First-principles data

compound & case & method & remark & result \\
\hline
amorphous In-Ga mixed oxide with a molar In-to-Ga ratio of 1:2 & O atom (neighbours Ga at 1.80 Å (which has 4 O), Ga at 1.87 Å (5 O), In at 2.19 Å (6 O); 2.49 Å from the defect) at an O vacancy (charge +2; the missing O was bonded to 2 In and 2 Ga; nearest metals In at 2.1 Å, Ga at 2.4 Å, Ga at 2.5 Å, In at 2.5 Å and Ga at 3.6 Å) & LAK on r2SCAN geometries & such values missed their lab check; a learned potential made the glass & quadrupole coupling C_Q of ¹⁷O 6.40 MHz; field-gradient asymmetry η 0.67 \\
bare Ru(0001) & reaction [C5H7O2]* + Ru(tmm)(CO)3 → [C5H7O2]Ru(tmm)(CO)2* + CO (Ru(tmm)(CO)3 = tricarbonyl(trimethylenemethane)ruthenium) at a full inhibitor layer of acetylacetone (enol) (bound by Hacac → C5H7O2* + ½ H2; 2.5 per nm²), 1.57 nm² cell, gas at 10 Pa & transition-state theory on optB88-vdW//r2SCAN+rVV10 & not checked against measurements; with estimated vibrations & log10 of the net rate per site in s⁻¹, ignoring competing reactions (150 °C) -11.3; log10 of the net rate per site in s⁻¹, ignoring competing reactions (250 °C) -9.4; log10 of the net rate per site in s⁻¹, ignoring competing reactions (350 °C) -8.0 \\
amorphous InGaZnO4 (cooled at 3 K/ps) & Zn atom (neighbours O at 1.92, 2.13 and 2.14 Å; H at 1.64 Å; nearest metal In at 2.95 Å; 1.64 Å from the defect) at an O vacancy holding one H (charge +1; as H on metal; the missing O was bonded to 1 In, 1 Ga and 2 Zn; nearest metals Zn at 1.8 Å, In at 2.2 Å, Zn at 2.3 Å, Zn at 3.0 Å and Ga at 3.1 Å) & LAK on r2SCAN geometries & such values missed their lab check; a learned potential made the glass & quadrupole coupling C_Q of ⁶⁷Zn -30.2 MHz; field-gradient asymmetry η 0.20 \\
Si-Si bond cleavage in Si(SiH$_3$)$_2$(OH)-SiH$_3$ (a cluster model of silicon) by F⁻ in aqueous solution & no further explicit waters, etchant at 1 mol/L, associative path & B3LYP-D4/C-PCM & this method missed its lab check; with so few waters the separated reactants lie too high, so the etchant seems too reactive & Gibbs energy rise at 25 °C (between the two points that set ωB97M-V's barrier) 26.6 kJ/mol \\